Computed values

| Crystal | Symmetry | Case | Functional | Remark | Average DOS within approximately ±0.4 eV of the Fermi level [states/eV per atom] |
|---|---|---|---|---|---|
| Al<sub>2</sub>AsSb | R-3m | Te substitutional on Sb, 1 of 13 replaced | AM05 | - | 0.363 |
| TiHfCN | P4mm | B substitutional on C (site 1 of 3), 1 of 12 replaced | GGA-PBEsol | - | 0.290 |
| Sc<sub>2</sub>AgGa | Fm-3m | Pb substitutional on Ga, 1 of 8 replaced | HSE | - | 0.510 |
| Sc<sub>5</sub>Pd<sub>2</sub>As | Fmmm | neutral antisite As on the Pd sublattice, supercell of 32 atoms | GGA-PBEsol | - | 0.998 |
| HfTi4C5 | C2/m | neutral Ti vacancy (site 1 of 2), 30-atom cell | r²SCAN | - | 0.260 |
| La<sub>8</sub>As<sub>5</sub>P | I-4 | neutral La vacancy (3-fold site), supercell of 28 atoms | LAK | - | 0.754 |
| 1T-TiTe2 | P-3m1 | - | r2SCAN+D3(BJ) | - | 0.461 |
| SrCa<sub>2</sub>MgAu<sub>4</sub> | R-3m | - | GGA-PBEsol | - | 0.533 |
| Rb<sub>3</sub>As<sub>2</sub> | C2/c | - | HSEsol | - | 0.729 |
| TaW<sub>3</sub>S<sub>5</sub>Se<sub>3</sub> | Pm | neutral W vacancy (next to 2 S and 4 Se), supercell of 24 atoms | r2SCAN+D3(BJ) | doubtful: the average over energy may be far from the value at the Fermi level itself, and can even change the other way | 0.115 |
| Hf10VSnSb4 | C2 | - | r2SCAN+rVV10 | - | 0.722 |
| HfTiMoSi<sub>6</sub> | P2 | - | GGA-PBEsol | - | 0.292 |
| Hf<sub>2</sub>ZrS<sub>4</sub>Te<sub>2</sub> | P-3m1 | - | vdW-DF | - | 0.237 |
| TiPdGe | P31m | - | GGA-PBEsol | - | 0.640 |
| In3Au | Fm-3m | - | PBEsol+SOC | - | 0.423 |
| Sr2TaNb4O9 | P4/mmm | N substituting for O (next to 2 Ta), 1 in 18 | HSE03 | - | 0.118 |